Computed values

Task: estimate the DFT (PBEsol) result for orthorhombic BaSrZr2O6 (Amm2) (under biaxial strain of +3% in the (001) plane).
Answer: electron effective mass m* 0.50 m₀

Task: estimate the DFT (PBE) result for monoclinic Sn2PtS5Se (Cm) ((100) biaxial strain, ε_∥ = +3%, ε_⊥ = 0) (remark: doubtful: the k-points may have missed a band edge, or a crossing of bands).
Answer: electron effective mass m* 1.20 m₀